| crystal | symmetry | theory | volume [Å³ per atom] |
|---|---|---|---|
| Ti₂SnO₆ | P321, #150 | r2SCAN | 11 |
| anti-bixbyite magnesium nitride | - | HSE06 | 12 |